[r2SCAN+rVV10] BiCdInCl₆ (space group P3̄1c): field gradient Vzz (Bi) = 2.89 ×10²¹ V/m², field gradient's asymmetry (Bi) = 0.00, quadrupole coupling size (Bi) = 29.5 MHz, highest NQR line (Bi) = 4.92 MHz, field gradient Vzz (Cd) = -0.095 ×10²¹ V/m², field gradient's asymmetry (Cd) = 0.00
[r2SCAN+U] Na₂Fe(AsO₄)(CO₃) (space group P2₁/m): field gradient Vzz (Na) = 1.15 ×10²¹ V/m², field gradient's asymmetry (Na) = 0.91, quadrupole coupling size (Na) = 2.90 MHz, highest NQR line (Na) = 1.64 MHz, field gradient Vzz (Fe) = -1.08 ×10²¹ V/m², field gradient's asymmetry (Fe) = 0.40
[r2SCAN] SrLa3Ni8 (space group R3m): field gradient Vzz (Sr) = -0.38 ×10²¹ V/m², field gradient's asymmetry (Sr) = 0.00, quadrupole coupling size (Sr) = 2.82 MHz, highest NQR line (Sr) = 0.470 MHz
[r2SCAN] BaZr(IO₃)₆ (space group P1̄): field gradient Vzz (Ba) = 7.00 ×10²¹ V/m², field gradient's asymmetry (Ba) = 0.38, quadrupole coupling size (Ba) = 39.9 MHz, highest NQR line (Ba) = 20.4 MHz, field gradient Vzz (Zr) = -2.15 ×10²¹ V/m², field gradient's asymmetry (Zr) = 0.91